Simulation summary

Crystal  Symmetry  Case  Method  Surface energy [J/m²]
cotunnite HfO2  Pnma  (010) surface, 8.2 Å film  r2SCAN+rVV10  1.86